{"compound": "orthorhombic SrSn(001) on top of scheelite CaWO4(101)", "method": "r2SCAN+rVV10", "minimum interfacial distance [Å]": 2.45, "interface dipole potential [eV]": 0.886}
{"compound": "I4/mmm In(101) on Im-3m Mo(111)", "method": "r2SCAN+rVV10", "ideal work of separation (W_sep) [J/m²]": 3.08, "minimum interfacial distance [Å]": 2.83, "contact potential difference Φ(In) − Φ(Mo) [eV]": -0.0209}
{"compound": "WTeSe/MoTeS van der Waals heterostructure", "method": "r2SCAN+rVV10 with HSE06 band edges", "remark": "this method failed a lab check: barrier for holes", "VBO (MoTeS relative to WTeSe) [eV]": -0.769}
{"compound": "AlP(110)/Ti interface", "method": "DFT (r2SCAN)", "interface energy E_int [J/m²]": -1.05}
{"compound": "tetragonal KBiF4", "space_group": "P4/mmm", "system": "(100) surface", "method": "DFT (r2SCAN)", "specific surface energy [J/m²]": 0.3}
{"compound": "Pca21 HfO2(110) on F-43m InP(110)", "method": "r2SCAN+rVV10 with HSE06 band edges", "VBO (HfO2 relative to InP) [eV]": -2.69, "CBO (HfO2 relative to InP) [eV]": 1.97}
{"compound": "Al0.8125In0.1875As–Ga0.3125Al0.6875Sb heterointerface, (001) orientation, at the in-plane lattice constant of AlAs0.4375Sb0.5625", "method": "HSE06 with spin–orbit coupling", "CBO (Ga0.3125Al0.6875Sb relative to Al0.8125In0.1875As) [eV]": 0.243, "VBO (Al0.8125In0.1875As relative to Ga0.3125Al0.6875Sb) [eV]": -0.830, "calculated Eg(In0.1875Al0.8125As) [eV]": 1.65, "calculated Eg(Al0.6875Ga0.3125Sb) [eV]": 1.07}
{"compound": "Cr(110) on top of B2O3(01−11) (trigonal boria structure)", "method": "r2SCAN+rVV10 with HSE06 band edges", "Schottky barrier height for electrons [eV]": 3.28}